TS of the ligand exchange Nb(CH$_{3}$O)$_{5}$(g) + Si$_{2}$H$_{6}$(g) → NbH(CH$_{3}$O)$_{4}$(g) + CH$_{3}$OSiH$_{2}$SiH$_{3}$(g), on the singlet potential energy surface / ωB97X-D3(BJ) / distance between the Si and O atoms of the bond being made: 1.85 Å / MBO of the forming Si–O bond: 0.59
bare Cu(100), ordered monolayer of the phosphonic acid C10H6F17O3P (R-PO(OH)2 → RPO3H* + ½ H2, R = 1H,1H,2H,2H-perfluorodecyl), 3.16 molecules per nm², 1 per cell / optB88-vdW on rev-vdW-DF2 geometries (remark: not checked against measurements) / SAM formation energy per molecule vs the unfunctionalized surface and gas-phase precursor (negative if exothermic): -2.74 eV